formula	symmetry	system	theory	formation energy at the VBM for charge state +2 [eV]	formation energy at the VBM for charge state +1 [eV]	formation energy at the VBM for charge state 0 [eV]	formation energy at the VBM for charge state -1 [eV]	formation energy at the VBM for charge state -2 [eV]	formation energy at the VBM for charge state -3 [eV]
Zn3TeS2	Cc	S vacancy, site 4a at 0.4 0.26 0.64, in the growth that favours it most	r2SCAN with HSE06 band edges	-0.33	1.32	2.06	4.13	5.95	9.27